PET-OMAD-S (machine-learned potential) predicts that KTlBr2 (P4/mmm) has a shear modulus (Hill average) of 7.52 GPa, a Young's modulus (Hill average) of 19.88 GPa, a highest zone-centre vibration of the computed cell of 115.9 cm⁻¹, an energy of mixing from KBr and TlBr in the Fm-3m structure of -4.282 meV/atom, a Poisson's ratio (Hill average) of 0.322 and a longitudinal speed of sound in a polycrystal of 2.451 km/s.
HSE gives Ag2Bi2SeTe3 (C2/m) (remark: doubtful) a hole mass (harmonic mean over directions) of 0.219 m_e.